Simulation summary

Hf3SnO8(111) slab in P2, #3 | DFT-r2SCAN | surface formation energy: 1.46 J m-2
Pb4HfTi3O12 in I4mm, (001) surface | DFT-r2SCAN | surface formation energy: 0.70 J m-2
MgHg2(102) slab in P4/nmm, #129 | DFT-r2SCAN | surface formation energy: 0.47 J m-2
CoF2(111) slab in Pa-3, #205 | DFT-r2SCAN | surface formation energy: 0.62 J m-2
Zr3SnO8 in I-42m, (103) surface | DFT-r2SCAN | surface formation energy: 1.63 J m-2
Te5Se(010) slab in P2/c, #13 | DFT-r2SCAN | surface formation energy: 0.08 J m-2
CsGe2Cl5(100) slab in Pmn2_1, #31 | r²SCAN+rVV10 | surface formation energy: 0.11 J m-2
FeIrSb5Te(001) slab in C2/m, #12, spin-restricted | DFT-r2SCAN | surface formation energy: 0.90 J m-2
Ag2ZnIn7(111) slab in I4/mmm, #139 | DFT-r2SCAN (remark: perhaps lowered by a distortion) | surface formation energy: 0.48 J m-2
Co4Al2O9(01-12) slab in P-3c1, #165, spin-restricted | DFT-r2SCAN | surface formation energy: 1.86 J m-2
ordered BeSn0.5Si0.5P2(100) slab in I-4, #82 | DFT-r2SCAN | surface formation energy: 1.13 J m-2
Zr3Os4Al in R-3m, (01-15) surface | DFT-r2SCAN | surface formation energy: 2.74 J m-2
Zn10PbSn in I41/amd, (310) surface | DFT-r2SCAN | surface formation energy: 0.52 J m-2
Mg13ZnSe14(10-19) slab in P3m1, #156 | r²SCAN+rVV10 | surface formation energy: 0.53 J m-2
Li2CdAl(110) slab in F-43m, #216 | DFT-r2SCAN | surface formation energy: 0.87 J m-2
MgSiAs2(101) slab in P4_12_12, #92 | DFT-r2SCAN (remark: may be polar) | surface formation energy: 0.67 J m-2
NaAlSbAs3(102) slab in Pnma, #62 | r²SCAN+rVV10 (remark: may be polar) | surface formation energy: 0.77 J m-2
ThSb2O7(011) slab in Imma, #74 | DFT-r2SCAN | surface formation energy: 1.45 J m-2
ordered GaSb0.5As0.5(100) slab in Pmn2_1, #31 | r²SCAN+rVV10 | surface formation energy: 0.72 J m-2
ZrSnO3(11-20) slab in R3m, #160 | DFT-r2SCAN | surface formation energy: 0.86 J m-2
Zr2CN in P63/mmc, (10-12) surface | DFT-r2SCAN | surface formation energy: 2.11 J m-2
NiTe(10-10) slab in R3m, #160, spin-restricted | DFT-r2SCAN | surface formation energy: 0.57 J m-2
Hf3Zr3Cu2Au(107) slab in I4mm, #107 | DFT-r2SCAN | surface formation energy: 1.88 J m-2
BaAg4Cd in Cmmm, (110) surface | DFT-PBEsol | surface formation energy: 0.72 J m-2